First-principles data

formula	symmetry	method	result
MgZnO2	Pna21	r2SCAN	DOS effective mass of electrons mde 0.31 m_0; m*_DOS,h 5.15 m_0; minimum energy separation to the next conduction band for states near the CBM 3.88 eV; electron effective mass in the lightest direction 0.32 m_0; largest principal value of the conduction-band effective mass tensor 0.32 m_0; absolute CBM offset between spin channels 0.00 eV
CaMgS2	R-3m	r2SCAN+rVV10, without spin-orbit coupling, at 300 K	DOS effective mass of electrons mde 1.12 m_0; m*_DOS,h 0.85 m_0
Be4GeSi3N8	P1	r2SCAN	DOS effective mass of electrons mde 1.05 m_0; m*_DOS,h 2.10 m_0; minimum energy separation to the next conduction band for states near the CBM 0.29 eV; electron effective mass in the lightest direction 0.54 m_0; largest principal value of the conduction-band effective mass tensor 0.75 m_0; absolute CBM offset between spin channels 0.00 eV
AsS3	I213	r2SCAN+rVV10, without spin-orbit coupling, at 300 K	DOS effective mass of electrons mde 6.99 m_0; m*_DOS,h 5.32 m_0